| formula | system | functional | result |
|---|---|---|---|
| CHCHCC adsorbate on Mo(110) | - | rev-vdW-DF2 | sum of net atomic Bader charges over the adsorbate -1.85 e; adsorbate-induced work function change, one adsorbate per 1.12 nm² -0.16 eV; wavenumber of the stiffest harmonic adsorbate mode 3019 cm-1 |
| C(CHCH2)CHCHCHCH ring adsorbed on Ru(10-11) | - | rev-vdW-DF2 | sum of net atomic Bader charges over the adsorbate -0.66 e; adsorbate-induced work function change, one adsorbate per 0.93 nm² -1.00 eV; wavenumber of the stiffest harmonic adsorbate mode 3074 cm-1 |
| Ir(acac)(CO)2 adsorbed on Ir(111) precovered with 5.0 O per nm² | 1.61 nm² cell, acac: acetylacetonate | rev-vdW-DF2 | sum of net atomic Bader charges over the adsorbate 0.00 e; work-function difference between the surface with and without the adsorbate -0.78 eV; wavenumber of the stiffest harmonic adsorbate mode 3119 cm-1 |
| CH2CCCHCHCHC adsorbate on Rh(211) | - | rev-vdW-DF2 | sum of net atomic Bader charges over the adsorbate -0.75 e; adsorbate-induced work function change, one adsorbate per 1.07 nm² -0.65 eV; wavenumber of the stiffest harmonic adsorbate mode 3072 cm-1 |
| SrCp2 adsorbed on α-cristobalite SiO2(101) with 4.9 single silanols per nm² | molecular adsorbate, areal density 0.61 nm⁻² | r2SCAN+rVV10 | adsorbate charge state from Bader charge analysis (net charge, electron gain negative) 0.08 e; adsorption-induced vacuum level shift 0.52 eV |
| HCOOH adsorbate on Si(111) with a complete Si–H termination layer | molecular adsorbate, areal density 0.87 nm⁻² | r2SCAN+rVV10 | adsorbate charge state from Bader charge analysis (net charge, electron gain negative) -0.02 e; adsorption-induced vacuum level shift -0.15 eV |